DFT results

the OH⁺ + Cu(OH) + 2e⁻ fragmentation channel of gas-phase Cu(OH)2 under electron impact was studied in B2GP-PLYP-D3(BJ)//ωB97X-D3(BJ) (remark: not checked against measurements; the double hybrid and the other functionals disagree), where its thermochemical threshold at 0 K equals 15.22 eV. the gas-phase dissociative ionization e⁻ + CuF(dmap) → Cu(dmap) + F⁺ + 2 e⁻ (dmap: 1-dimethylamino-2-propoxo) was studied in B2GP-PLYP-D3(BJ)//ωB97X-D3(BJ) (remark: not checked against measurements; the double hybrid and the other functionals disagree), where its thermochemical threshold at 0 K equals 21.30 eV. the gas-phase dissociative electron attachment e⁻ + SiF(OMe)3 → Si(OMe)3 + F⁻ was studied in B2GP-PLYP-D3(BJ)//ωB97X-D3(BJ) (remark: not checked against measurements), where its thermochemical threshold at 0 K equals 3.65 eV. Within r2SCAN-D4//ωB97X-D3(BJ), the dipolar dissociation (DD) channel e⁻ + HfCl(NH2)3 → Cl⁻ + [Hf(NH2)3]⁺ + e⁻ (gas phase) (remark: not checked against measurements) is found to have a thermochemical threshold at 0 K of 7.73 eV. the gas-phase dissociative ionization e⁻ + Hf(EtCp)(NMe2)2 → Hf(NMe2)2 + EtCp⁺ + 2 e⁻ was studied in ωB97M-V//ωB97X-D3(BJ) (remark: not checked against measurements; a ground state's spin is unsure), where its thermochemical threshold at 0 K equals 12.10 eV. Within ωB97M-V//ωB97X-D3(BJ), the gas-phase ion-pair formation e⁻ + GaMe(NMe2)2 → GaMe(NMe2)⁺ + NMe2⁻ + e⁻ (remark: not checked against measurements) is found to have a thermochemical threshold at 0 K of 8.80 eV. the gas-phase dissociative ionization e⁻ + MoO2(OEt) → MoO2⁺ + OEt + 2 e⁻ was studied in r2SCAN-D4//ωB97X-D3(BJ) (remark: not checked against measurements; a structure keeps a stray imaginary mode), where its thermochemical threshold at 0 K equals 13.02 eV. Within ωB97M-V//ωB97X-D3(BJ), the gas-phase dissociative ionization e⁻ + Co(O)H → CoH + O⁺ + 2 e⁻ (remark: not checked against measurements) is found to have a thermochemical threshold at 0 K of 17.44 eV. the gas-phase dissociative ionization e⁻ + AsH2(NHtBu) → AsH2⁺ + NHtBu + 2 e⁻ was studied in B2GP-PLYP-D3(BJ)//ωB97X-D3(BJ) (remark: not checked against measurements), where its thermochemical threshold at 0 K equals 11.86 eV. Within B2GP-PLYP-D3(BJ)//ωB97X-D3(BJ), the dipolar dissociation (DD) channel e⁻ + MoCl2 → Cl⁻ + [MoCl]⁺ + e⁻ (gas phase) (remark: not checked against measurements) is found to have a thermochemical threshold at 0 K of 8.48 eV. Within B2GP-PLYP-D3(BJ)//ωB97X-D3(BJ), the gas-phase reaction e + PbOCl → PbCl + O⁺ + 2e (remark: not checked against measurements) is found to have a thermochemical threshold at 0 K of 16.22 eV. the gas-phase dissociative electron attachment e⁻ + SiMe2(OSiMe3) → SiMe2⁻ + OSiMe3 was studied in B2GP-PLYP-D3(BJ)//ωB97X-D3(BJ) (remark: not checked against measurements), where its thermochemical threshold at 0 K equals 4.28 eV. the gas-phase dissociative ionization e⁻ + dmamp → (CH3)2NCH2C(O)CH3⁺ + CH3 + 2 e⁻ (parent molecule: 1-dimethylamino-2-methyl-2-propoxyl radical) was studied in r2SCAN-D4//ωB97X-D3(BJ) (remark: not checked against measurements), where its thermochemical threshold at 0 K equals 7.59 eV. Within B2GP-PLYP-D3(BJ)//ωB97X-D3(BJ), the NH2⁺ + ZnH + 2e⁻ fragmentation channel of gas-phase ZnH(NH2) under electron impact (remark: not checked against measurements) is found to have a thermochemical threshold at 0 K of 14.68 eV. the gas-phase dissociative electron attachment e⁻ + GaMe(NH3) → Ga(NH3)⁻ (as loosely held pieces) + CH3 was studied in B2GP-PLYP-D3(BJ)//ωB97X-D3(BJ) (remark: not checked against measurements), where its thermochemical threshold at 0 K equals 2.57 eV. Within PBE0-D3(BJ)//ωB97X-D3(BJ), SiH2(OH)⁻ formation through loss of neutral OH in DEA to gaseous SiH2(OH)2 (remark: not checked against measurements) is found to have a thermochemical threshold at 0 K of 4.29 eV. the reaction InBr3(C2H4)(g) + e⁻ → InBr2(C2H4)(g) + Br⁻(g) was studied in B2GP-PLYP-D3(BJ)//ωB97X-D3(BJ) (remark: not checked against measurements), where its thermochemical threshold at 0 K equals 0.06 eV. Within PBE0-D3(BJ)//ωB97X-D3(BJ), the gas-phase dissociative electron attachment e⁻ + ScI2(OH) → ScI(OH) + I⁻ (remark: not checked against measurements) is found to have a thermochemical threshold at 0 K of 0.79 eV. Within B2GP-PLYP-D3(BJ)//ωB97X-D3(BJ), the gas-phase dissociative ionization e⁻ + GeBr2 → GeBr⁺ + Br + 2 e⁻ (remark: not checked against measurements) is found to have a thermochemical threshold at 0 K of 10.69 eV. Within ωB97M-V//ωB97X-D3(BJ), the reaction AlF(OH)(g) + e⁻ → AlF(g) + OH⁻(g) (remark: not checked against measurements) is found to have a thermochemical threshold at 0 K of 1.38 eV. the gas-phase dissociative ionization e⁻ + OsMe4 → OsMe3⁺ + CH3 + 2 e⁻ was studied in B2GP-PLYP-D3(BJ)//ωB97X-D3(BJ) (remark: not checked against measurements), where its thermochemical threshold at 0 K equals 10.12 eV. the gas-phase dissociative ionization e⁻ + TaMe4 → TaMe3 + CH3⁺ + 2 e⁻ was studied in ωB97M-V//ωB97X-D3(BJ) (remark: not checked against measurements; a structure keeps a stray imaginary mode; a ground state's spin is unsure; spin-contaminated), where its thermochemical threshold at 0 K equals 12.80 eV. Within B2GP-PLYP-D3(BJ)//ωB97X-D3(BJ), the gas-phase dissociative electron attachment e⁻ + GeMe2(vinyl) → GeMe(vinyl) + CH3⁻ (remark: not checked against measurements) is found to have a thermochemical threshold at 0 K of 2.01 eV. Within ωB97M-V//ωB97X-D3(BJ), the gas-phase ion-pair formation e⁻ + OsO3F → OsO2F⁺ + O⁻ + e⁻ (remark: not checked against measurements) is found to have a thermochemical threshold at 0 K of 12.38 eV.